DFT results

formula, case, theory, ⁶⁹Ga nuclear quadrupole coupling eQV_zz/h [MHz], net unpaired spin inside the atomic Voronoi polyhedron [electrons]
wurtzite GaN, "Li_Ga–Mg_Ga, charge -1, spin 1, about Cs symmetry, nucleus: Ga with 4 N at 1.92 to 1.96 Å, 1.92 Å from the atom with the most spin, mean of 2 alike", r²SCAN on HSE06 geometries, 10.2, -0.006